crystal & symmetry & system & method & lowest of the three local vibrational mode energies of B (host atoms fixed) [meV] & energy quantum of the second-highest of the three localised boron vibrations with the host held fixed [meV] & vibrational quantum hν of B in a rigid host (stiffest of three modes) [meV] \\
\hline
TaSi2 & P6222, #180 & B(i), energetically preferred site, B with 4 Si and 4 Ta neighbors & DFT (r2SCAN) & 63 & 76 & 84 \\